First-principles data

## solid Ta(hmds)(CH2tBu)2(C3H9NSi) (CH2tBu has SMILES CC(C)(C)[CH2-], C3H9NSi has SMILES C[Si](C)(C)[N-2]), molecular crystal in the P-1 structure, primitive cell of 4 formula units
r2SCAN-D4//rev-vdW-DF2 results
remark: the same calculation in rev-vdW-DF2 missed its lab check on differences between like compounds
electronic energy change on sublimation (no vibrational terms): 113.0 kJ mol⁻¹
sublimation enthalpy at 298 K, estimated as the static lattice energy magnitude minus 2RT: 108.1 kJ mol⁻¹
van der Waals (D4) contribution to the static-lattice sublimation energy: 86.5 kJ mol⁻¹

## solid C10H24B2N4 (SMILES CN(C)B(C#CB(N(C)C)N(C)C)N(C)C), molecular crystal in the P-1 structure, primitive cell of 4 formula units
rev-vdW-DF2 results
remark: this method missed its lab check on differences between like compounds; this functional's sublimation energies depend on the pseudopotentials
electronic energy change on sublimation (no vibrational terms): 126.0 kJ mol⁻¹
sublimation enthalpy at 298 K, estimated as the static lattice energy magnitude minus 2RT: 121.0 kJ mol⁻¹
cohesive energy of the crystal relative to unrelaxed molecules: 129.4 kJ mol⁻¹
ΔE_intra (crystal conformation → relaxed gas-phase conformation): -3.5 kJ mol⁻¹

## solid Os(C7H7O)(C5H5) (C7H7O has SMILES CC([O-])=C1C=CC=C1), molecular crystal, space group P21/c, Z = 4 in the primitive cell, hypothetical structure based on the Ru analogue
PBE0-D4//rev-vdW-DF2 results
remark: the same calculation in rev-vdW-DF2 missed its lab check on differences between like compounds
electronic energy change on sublimation (no vibrational terms): 106.5 kJ mol⁻¹
sublimation enthalpy ΔH_sub at 298 K: 100.1 kJ mol⁻¹
van der Waals (D4) contribution to the static-lattice sublimation energy: 100.4 kJ mol⁻¹

## sublimation 1/2 Zr2(C12H22N2Si2)2(NMe2)4(s) → ZrC16H34N4Si2(g), molecular crystal in the C2/c structure, primitive cell of 2 formula units
r2SCAN-D4//rev-vdW-DF2 results
remark: the same calculation in rev-vdW-DF2 missed its lab check on differences between like compounds
electronic energy change on sublimation (no vibrational terms): 161.2 kJ mol⁻¹
sublimation enthalpy at 298 K, estimated as the static lattice energy magnitude minus 2RT: 156.2 kJ mol⁻¹

## solid Sm(C4H14NSi2)3(thf)2 (C4H14NSi2 has SMILES C[SiH](C)[N-][SiH](C)C), molecular crystal, space group P21/c, 4 formula units per primitive cell
r2SCAN-D4//rev-vdW-DF2 results
remark: the same calculation in rev-vdW-DF2 missed its lab check on differences between like compounds
electronic energy change on sublimation (no vibrational terms): 148.9 kJ mol⁻¹
sublimation enthalpy at 298 K, estimated as the static lattice energy magnitude minus 2RT: 144.0 kJ mol⁻¹
van der Waals (D4) contribution to the static-lattice sublimation energy: 107.4 kJ mol⁻¹

## solid Cr(C5H7O3)3 (C5H7O3 has SMILES COC(=O)C=C(C)[O-]), molecular crystal, space group P-1, 2 formula units per primitive cell, hypothetical packing copied from the Al analogue
r2SCAN+rVV10//rev-vdW-DF2 results
remark: the same calculation in rev-vdW-DF2 missed its lab check on differences between like compounds
electronic energy change on sublimation (no vibrational terms): 150.8 kJ mol⁻¹
sublimation enthalpy ΔH_sub at 298 K: 145.8 kJ mol⁻¹

## sublimation 1/2 In2(CH2SiMe3)4(dmae)2(s) → InC12H32NOSi2(g) (CH2SiMe3 has SMILES C[Si](C)(C)[CH2-]), molecular crystal in the C2/c structure, primitive cell of 2 formula units
r2SCAN+rVV10//rev-vdW-DF2 results
remark: the same calculation in rev-vdW-DF2 missed its lab check on differences between like compounds
electronic energy change on sublimation (no vibrational terms): 161.0 kJ mol⁻¹
sublimation enthalpy at 298 K, estimated as the static lattice energy magnitude minus 2RT: 156.1 kJ mol⁻¹